Computed values

orthorhombic Al2As3In2P [Amm2]; PW91; formation energy referenced to the Amm2 phases of In4PAs3 and Al4PAs3 14.98 meV per atom